Calculated properties

β-Si3N4(0001) with 6.0 NH2 and 6.0 NH per nm², etch step (*N)2(*NH)SiH + HF(g) → (*N)2SiHF···*NH2 (HF adding across the Si-N back bond (to *NH)), 1.50 nm² cell by transition-state theory on HSE06-D3(BJ)//r²SCAN+rVV10 (remark: r2SCAN+rVV10 missed its lab check on barriers; a higher saddle may lie on the way) → log10 of the forward rate constant (s⁻¹) at 25 °C, starting from the adsorbed reactant -9.3, log10 of the forward rate constant (s⁻¹) at 600 °C, starting from the adsorbed reactant 5.2
amorphous mixed oxide of indium, gallium and zinc in the atomic proportions 4:1:1, O atom (bonded to 3 In; to 4 In without the defect; 2.84 Å from the defect) at an O vacancy (charge +2; the missing O was bonded to 2 In and 1 Ga; nearest metals Ga at 2.2 Å, In at 2.3 Å, In at 2.4 Å, Zn at 3.0 Å and In at 3.0 Å) by r2SCAN meta-GGA (remark: such values missed their lab check; a learned potential made the glass; includes a lasting rearrangement of the glass) → ¹⁷O C_Q 5.73 MHz, asymmetry parameter of the nuclear quadrupole interaction 0.43
Ti2N (dititanium nitride) (P4_2/mnm), vacancy-mediated migration of rhodium, Ti sublattice, paired with V_Ti, rich limits at the elemental references or the onset of spontaneous vacancy formation, other compounds not considered by optB86b-vdW on r²SCAN geometries (remark: the same calculation in r2SCAN missed its lab check; diffusion in real samples may be far faster) → Q with thermal equilibrium vacancies (Ti-rich limit) 5.62 eV, Q with thermal equilibrium vacancies (N-rich limit) 3.44 eV
amorphous mixed oxide of indium, gallium and zinc in the atomic proportions 1:4:1, Zn atom (neighbours O at 1.94, 1.98, 2.01 and 2.10 Å; nearest metal Ga at 2.90 Å; 2.41 Å from the defect) at interstitial H (charge +1; as a hydroxyl; nearest metals Zn at 2.4 Å, In at 2.7 Å, In at 2.8 Å, Zn at 2.9 Å and Ga at 3.2 Å) by r2SCAN meta-GGA (remark: not checked against measurements; a learned potential made the glass; without the cell's charged background, about 0.2 eV higher per unit of positive charge; with the core hole its sign may differ) → initial-state zinc 1s core-electron binding energy minus its mean value in the film without defects 0.49 eV, change in the atom's initial-state Zn 1s binding energy on introducing the defect 0.36 eV
solid Ru(GeCl3)2(CO)4, molecular crystal, space group P21/c, 2 formula units per primitive cell by PBE0-D4//rev-vdW-DF2 (remark: the same calculation in rev-vdW-DF2 missed its lab check on differences between like compounds; melting and decomposition are ignored; this method overstates metal-organics' vapor pressures, on average over tenfold; a very soft mode may overstate the entropy and pressure) → vapour pressure at 25 °C expressed as log₁₀(p/Pa) -2.3, vapour pressure at 50 °C expressed as log₁₀(p/Pa) -0.7, vapour pressure at 100 °C expressed as log₁₀(p/Pa) 1.7, vapour pressure at 150 °C expressed as log₁₀(p/Pa) 3.6, T_subl at p_sat = 1 Torr 383 K
Rh(CH2CHCHCH) on the (100) surface of rhodium by RPBE//rev-vdW-DF2 (remark: the same calculation in rev-vdW-DF2 missed its lab check) → formation energy relative to Rh(s), CH4(g) and H2(g) 4.89 eV
H3O⁺-mediated Si–N hydrolysis in the SiN_x cluster model SiF3-NHSiH3 in aqueous acid, 2 extra explicit H2O, [etchant] = 1 M, associative pathway by ωB97M-V/SMD//B3LYP-D4 (remark: this method missed its lab check; ωB97M-V's Si-N barriers are far below those from measured etch rates) → gas-phase electronic contribution to ΔG‡ at 25 °C 7.4 kJ mol⁻¹, continuum solvation component of the Gibbs free energy barrier at 25 °C -6.9 kJ mol⁻¹, ZPE part of the Gibbs barrier (25 °C) 6.9 kJ mol⁻¹, thermal enthalpy component of the free energy barrier at 25 °C 0.9 kJ mol⁻¹, entropic contribution (−TΔS‡) to the Gibbs free energy of activation at 25 °C 45.3 kJ mol⁻¹
alpha-quartz silicon dioxide (P3_221), arsenic-gallium pair (AsSi–GaSi), charge +1, spin 1/2, about C1 symmetry, nucleus: O with 2 Si at 1.59 to 1.63 Å, 2.55 Å from the atom with the most spin by DD-PBE0 on HSE06 geometries (remark: HSE06, which gave the structure, may spread the hole too far) → ¹⁷O hyperfine coupling (Axx + Ayy + Azz)/3 -10.9 MHz, axial component of the ¹⁷O hyperfine tensor, (A∥ − A_iso)/2 -6.97 MHz, ¹⁷O quadrupole coupling constant -5.27 MHz, spin density integrated over the atom's Voronoi cell 0.034 electrons
amorphous Ga-Zn mixed oxide with a molar Ga-to-Zn ratio of 2:1, Zn atom (bonded to 4 O; 2.38 Å from the defect) at an O vacancy (charge 0; the missing O was bonded to 2 Ga and 1 Zn; nearest metals Ga at 1.4 Å, Ga at 1.6 Å, Zn at 2.4 Å, Ga at 3.1 Å and Ga at 3.3 Å) by HSE06 on r²SCAN geometries (remark: such values missed their lab check; a learned potential made the glass) → ⁶⁷Zn quadrupolar coupling constant C_Q -27.5 MHz
SiH3SiH2 adsorbed on the mixed nickel/silicon-terminated (111) face of NiSi already covered with 2.6 PF3 species per square nanometer, slab area 1.16 × 10⁻¹⁴ cm² per cell by rev-vdW-DF2 → adsorbate net charge from Bader charge analysis 0.10 e, adsorption-induced work function change -0.09 eV, largest harmonic frequency of the adsorbed species 2194 cm^-1
bare Pt(111) surface, O atom (bonded to 3 Pt of the surface) of the adsorbed product of the step OMe* → O* + CH3* (earlier: OMe is adsorbed alone), adsorbate coverage of 0.94 per nm² by r²SCAN on r²SCAN+rVV10 geometries (remark: the program warned about the relaxation's electronic state; the product may have lower forms) → ground-state Bader charge of O -0.73 e, Bader charge on core-ionised O, counting the hole's positive charge -0.61 e, extra electrons in the adsorbate's Bader volumes with the core hole relative to the ground state (overestimate of charge transfer) 0.89
monoclinic zirconium oxide (P2_1/c), strontium incorporated on the zirconium sublattice (SrZr), spin state with total moment 1 μB for defect charge -1 and 0 μB for defect charge -2 by HSE06 hybrid DFT (remark: one charge is never the lowest (negative U); such barriers missed their lab check, and real ones can be far lower) → electron capture barrier Eb (classical, CCD, initial charge state q = -1) 0.83 eV
hydroxylated monoclinic HfO2 (-111) facet with 2.3 terminal OH and 2.3 μ-OH groups per nm², surface Hf atom (bonded to 6 O, and to Cl of the adsorbate; 1.9 Å below the adsorbate-free surface's top heavy atom; one of 2 alike) beside intact adsorbed PCl3, adsorbate coverage of 0.76 per nm² by PBEsol ΔSCF on r²SCAN+rVV10 geometries (remark: its lab check passed, but had no case like this; its calibration, in a metal, may not carry over; at best metastable, as a reacted form is lower; less sure for a transition metal in a compound) → Hf 4f7/2 BE (vs. E_vac of the adsorbate-free surface, one-point calibration to experiment) 21.12 eV
magnesium diffusion along the CSL heterointerface of Cu(111) and Ta-terminated TaN(0001) in the WC structure, surface cell ratio 4:3, misorientation 30°, ε1 = -0.6% and ε2 = -0.6% in TaN by DFT (PBEsol) (remark: the same calculation in r2SCAN missed its lab check; an idealized interface) → energy difference between substitutional Mg and the most stable state of Mg there 0.00 eV, energy of the Mg_Cu–v_Cu pair above the most favourable Mg configuration there 0.37 eV
V_N near the Si3N4/GaN(1-100) interface, z = 0.5 Å into GaN, with z = 0 at interface 2, site surrounded by 3 Ga and 1 Si nearest neighbours by HSE06 hybrid DFT (remark: one site in one model; a metastable level; includes a wider rearrangement of the stack; not converged with the cell's size; this method missed its lab check) → Et − Ev (+2/+1), GaN 1.02 eV, energy from the +2/+1 defect transition level up to the GaN CBM 2.19 eV, defect level (+2/+1) above EV of a-Si3N4 0.00 eV, trap depth below the conduction band of amorphous Si3N4, +2/+1 transition 4.44 eV
molecular O2 at an interstitial site in a-In-Ga-O (In:Ga atomic ratio 3:1), at the edge of a void, where it stays an S = 1 O2 molecule at net charge 0, neither O attached to a metal atom by HSE06 hybrid DFT (remark: a learned potential made the glass; not checked against measurements, and a related check on crystals missed; one site in one model) → (0/−2) CTL below the CBM 0.30 eV, (0/−1) CTL below the CBM 0.41 eV, (−1/−2) CTL below the CBM 0.18 eV
amorphous mixed oxide of indium, gallium and zinc in the atomic proportions 1:1:2, In atom (bonded to 5 O at 2.07 to 2.33 Å), defect-free, melt-quenched sample 7 by r2SCAN meta-GGA (remark: such values missed their lab check, which had only other elements; a learned potential made the glass) → indium-115 quadrupolar coupling C_Q 146 MHz, asymmetry parameter of the nuclear quadrupole interaction 0.57
hydrolytic cleavage of the silicon–oxygen bond of the SiO2 model compound Si(OH)3-OSi(OH)2F by H2O in an aqueous medium, in neat water with 3 additional explicit waters, associative route by ωB97M-V/SMD//B3LYP-D4 (remark: this method missed its lab check) → reactant complex (RC) electronic energy relative to infinitely separated reactants -66.1 kJ mol⁻¹, Eel(TS1, Si-O formation) − Eel(separated reactants) -24.8 kJ mol⁻¹, electronic energy of intermediate 1 (adduct) referenced to the infinitely separated reactants -27.0 kJ mol⁻¹, electronic energy change from the isolated reactants to transition state 2 (hydrogen transfer) 6.5 kJ mol⁻¹, electronic energy of the second intermediate (adduct) relative to the isolated reactants 5.3 kJ mol⁻¹, ΔE‡_elec (separated reactants → TS3, Si–O bond rupture with H transfer) 9.9 kJ mol⁻¹
zinc-blende GaSb (F-43m), Ti on Ga's site, net spin 1 μB at charge 0 and 2 μB at charge -1 by HISS → total mass-weighted distortion ΔQ (0/-1) 1.60 amu^½ Å, largest atom displacement on changing charge state, 0/-1 0.04 Å
OsSi (osmium monosilicide) (Pm-3m), substrate-free layer, 0.76 nm thick, parallel to the (111) plane, atomic layers: 9, termination: Si on both faces by r2SCAN meta-GGA → N(EF) 0.313 states/(eV atom)
amorphous In-Ga oxide (In:Ga = 1:5), O atom (bonded to 3 Ga; to 2 Ga without the defect; 3.75 Å from the defect) at interstitial H (charge -1; as a hydroxyl; nearest metals Ga at 2.5 Å, Ga at 2.5 Å, Ga at 2.6 Å, Ga at 2.6 Å and Ga at 2.9 Å) by LAK on r²SCAN geometries (remark: such values missed their lab check; a learned potential made the glass; metals trap two of the electrons, and in HSE06 such forms are almost never as stable as charge +1; includes a lasting rearrangement of the glass; the sign means little, as η is near 1) → ¹⁷O C_Q 4.72 MHz
amorphous In-Zn mixed oxide with a molar In-to-Zn ratio of 1:1, O atom (bonded to 3 In and 1 Zn; 3.47 Å from the defect) at an O vacancy (charge +2; the missing O was bonded to 3 In and 1 Zn; nearest metals In at 2.0 Å, Zn at 2.2 Å, In at 2.4 Å, In at 2.5 Å and In at 3.5 Å) by HSE06 on r²SCAN geometries (remark: such values missed their lab check; a learned potential made the glass) → ¹⁷O C_Q 1.80 MHz
amorphous In-Zn mixed oxide with a molar In-to-Zn ratio of 2:1, O atom (bonded to 3 In; 2.50 Å from the defect) at interstitial H (charge +1; as a hydroxyl; nearest metals In at 2.6 Å, In at 2.6 Å, In at 2.6 Å, In at 2.7 Å and Zn at 2.8 Å) by r2SCAN meta-GGA (remark: such values missed their lab check; a learned potential made the glass; includes a lasting rearrangement of the glass) → ¹⁷O C_Q 4.98 MHz, asymmetry parameter of the nuclear quadrupole interaction 0.46
a shorted capacitor of polar (Pca21) HfO2 (001) between Ti-ended TiN(111) electrodes, 8 cation planes thick, rock-salt TiN strained to fit the film, abrupt single-domain model, polarization counted from cubic fluorite by PBEsol on r²SCAN+rVV10 geometries (remark: the same calculation in r2SCAN+rVV10 missed its lab check; includes any change in the interface's bonding) → n-type SBH difference between polarization states (away from minus toward the electrode) -0.14 eV